At the PBE+D3(BJ) level, rhombohedral Li2PNbS6 in R3 (+2% uniaxial strain along [1-100], other dimensions held) shows a mean distance to the nearest neighbour of 2.174 Å, a shortest distance from Li to its first shell of neighbours of 2.402 Å and a longest distance from Li to its first shell of neighbours of 2.444 Å.
At the DFT (PBEsol) level, a sheet of indium monoselenide (InSe) (-0.75% biaxial strain in its plane) shows a mean distance to the nearest neighbour of 2.634 Å, a height between the outermost atoms of 5.378 Å, a shortest distance from In to its first shell of neighbours of 2.634 Å and a longest distance from In to its first shell of neighbours of 2.775 Å.